tetragonal TaWMo3 [I4mm] was studied in HSE06, where its DOS within ~0.4 eV of EF equals 0.309 states/eV per atom. A neutral Ga vacancy in monoclinic AgGa2Al5 [C2/m] (32-atom simulation cell) was studied in LDA, where its DOS within ~0.4 eV of EF equals 0.370 states/eV per atom. Within HSE06, tetragonal Ti3Si2 [P4/mbm] is found to have a DOS within ~0.4 eV of EF of 0.539 states/eV per atom. Within r²SCAN, tetragonal LuPt2Si2 [P4/nmm] is found to have a DOS within ~0.4 eV of EF of 0.426 states/eV per atom. Cd substituting for Ni in Ba3Ni2O6 [I4/mmm] (1 in 8) was studied in HSE06, where its DOS within ~0.4 eV of EF equals 0.100 states/eV per atom, its DOS spin polarization near EF equals 48.23 %, its total spin moment ms of the cell equals 10 μB and its largest local spin magnetic moment μ_spin equals 1.978 μB. A neutral S vacancy (next to 2 Mo and 1 Ti) in a sheet of TiMoReS6 (27-atom simulation cell) was studied in HSE06, where its DOS within ~0.4 eV of EF equals 0.150 states/eV per atom. A Na atom occupying an In lattice site in rock-salt indium(II) selenide (1 in every 16 substituted) was studied in HISS, where its DOS within ~0.4 eV of EF equals 0.351 states/eV per atom. Within r²SCAN, monoclinic Ti11PdIr4 [C2] (middle impurity pair) is found to have a DOS within ~0.4 eV of EF of 1.048 states/eV per atom and a pair association energy (negative favors association) of 0.116 eV. Within PBEsol, Rh8LiSn15 [Imm2] is found to have a DOS within ~0.4 eV of EF of 0.416 states/eV per atom. A sheet of NbSe5 was studied in r²SCAN, where its DOS within ~0.4 eV of EF equals 0.325 states/eV per atom. Within N12, cubic MgScIrNi [F-43m] is found to have a DOS within ~0.4 eV of EF of 0.434 states/eV per atom. monoclinic copper germanium sulphide [Cm] was studied in r²SCAN, where its DOS within ~0.4 eV of EF equals 0.109 states/eV per atom. monoclinic ordered ZrTe0.5Se1.5 [Cm] was studied in PBEsol, where its DOS within ~0.4 eV of EF equals 0.339 states/eV per atom, its G_VRH equals 36.42 GPa, its aggregate Young's modulus Y (VRH) equals 95.17 GPa, its maximum zone-centre phonon frequency ω_max of the modelled cell equals 241.4 cm^-1, its excess enthalpy over a mechanical mixture of C2/m ZrTe2 and C2/m ZrSe2 equals 47.08 meV atom⁻¹ and its Poisson's ratio (Voigt–Reuss–Hill average) equals 0.307. A neutral Ca vacancy in Ca2Pt3Cu [R-3m] (24-atom cell) was studied in TM, where its DOS within ~0.4 eV of EF equals 0.491 states/eV per atom. Within SCAN, Ta substituting for Y in YAl [Pm-3m] (1 in 16) is found to have a DOS within ~0.4 eV of EF of 0.519 states/eV per atom. Within PBEsol, neutral Zn on the Mo site in trigonal Mo2Zn9Al3 [P-3m1] (42-atom simulation cell) (remark: doubtful: the average over energy may be far from the value at the Fermi level itself, and can even change the other way) is found to have a DOS within ~0.4 eV of EF of 0.271 states/eV per atom. A Ga atom occupying an In lattice site in trigonal Hf3Rh2In3 [P31m] (1 in every 18 substituted) was studied in HSE06, where its DOS within ~0.4 eV of EF equals 0.339 states/eV per atom. Neutral Cu on the Si site in tetragonal SrCuGaSi2 [I-4m2] (25-atom simulation cell) was studied in HSE06, where its DOS within ~0.4 eV of EF equals 0.183 states/eV per atom. Neutral interstitial Pd in tetragonal Ca2ZrPd9 [P4/mmm] (24-atom simulation cell) was studied in r²SCAN, where its DOS within ~0.4 eV of EF equals 0.567 states/eV per atom. Within TM, a B atom occupying a C lattice site (next to 4 Si) in trigonal Ta2TiSi2C5 [P3m1] (1 in every 15 substituted) is found to have a DOS within ~0.4 eV of EF of 0.282 states/eV per atom. Within LDA, monoclinic Zr4FeNiAs2 [Pm] is found to have a DOS within ~0.4 eV of EF of 0.817 states/eV per atom. Within PBEsol, Zn substituting for Si in HfFeNiSi2 [I-4m2] (1 in 10) is found to have a DOS within ~0.4 eV of EF of 0.617 states/eV per atom. Within PBEsol, U4Sb4Bi3As [I-42m] is found to have a DOS within ~0.4 eV of EF of 2.218 states/eV per atom, a DOS spin polarization near EF of 75.14 %, a largest local spin magnetic moment μ_spin of 1.821 μB and an excess enthalpy over a mechanical mixture of P4/nmm USbBi and P4/nmm USbAs of 18.85 meV atom⁻¹. A Mo atom occupying a Fe lattice site (site 2 of 4) in monoclinic Fe5Co3B8 [Cm] (1 in every 10 substituted) was studied in r²SCAN (remark: doubtful: the cells may be in different spin or electronic states, so their differences needn't come from the stated change), where its DOS within ~0.4 eV of EF equals 0.560 states/eV per atom, its DOS spin polarization near EF equals -34.01 %, its total spin moment ms of the cell equals 18.83 μB and its largest local spin magnetic moment μ_spin equals 2.239 μB. Within r²SCAN, Hf substituting for Zr (next to 3 N) in Zr3CN [R3m] (1 in 21) is found to have a DOS within ~0.4 eV of EF of 0.504 states/eV per atom. rhombohedral Sc4Pt2Zn [R-3m] was studied in AM05, where its DOS within ~0.4 eV of EF equals 0.760 states/eV per atom. A La atom occupying a Ba lattice site (site 1 of 2) in hexagonal BaAlGe [P6_3/mmc] (1 in every 16 substituted) was studied in HSE06, where its DOS within ~0.4 eV of EF equals 0.379 states/eV per atom. A neutral Al vacancy in rhombohedral Hf2Cr3Al [R-3m] (24-atom simulation cell) was studied in PBEsol, where its DOS within ~0.4 eV of EF equals 1.205 states/eV per atom. A Hg atom occupying an In lattice site (14-fold site) in tetragonal LaY2In3 [P4/mmm] (1 in every 12 substituted) was studied in BEEF-vdW, where its DOS within ~0.4 eV of EF equals 0.707 states/eV per atom. Within r2SCAN+SOC, a sheet of Ta2Te3 is found to have a DOS within ~0.4 eV of EF of 0.402 states/eV per atom. Within vdW-DF-cx, a neutral Sn vacancy (site 2 of 3) in ScRu3Sn2 [P-3m1] (36-atom cell) (remark: doubtful) is found to have a DOS within ~0.4 eV of EF of 0.782 states/eV per atom. rhombohedral W7Cr6 [R-3m] was studied in PBEsol, where its DOS within ~0.4 eV of EF equals 1.021 states/eV per atom, its G_VRH equals 100.3 GPa, its aggregate Young's modulus Y (VRH) equals 271.0 GPa, its elastic modulus C11 equals 437.0 GPa, its elastic modulus C12 equals 271.3 GPa and its elastic modulus C13 equals 207.7 GPa.